With r2SCAN meta-GGA, we obtain for an In atom (neighbours O at 2.09, 2.17, 2.25, 2.26 and 2.50 Å; nearest metal Zn at 3.22 Å; 2.15 Å from the defect) with the most spin in its sphere at an O vacancy holding one H (charge 0; as H on metal; the missing O was bonded to 2 In, 1 Ga and 1 Zn; nearest metals In at 1.9 Å, In at 2.1 Å, Zn at 2.2 Å, Ga at 3.3 Å and Ga at 3.4 Å) in am-InGaZnO4 (remark: a learned potential made the glass; it may ionize in a larger cell; this form is never the stable one in HSE06) a Ns↑ − Ns↓ in the atom's PAW sphere of 0.115 electrons, an atomic p spin population (PAW sphere) of 0.075 electrons and a d component of the site-projected spin magnetisation (PAW sphere) of 0.005 electrons.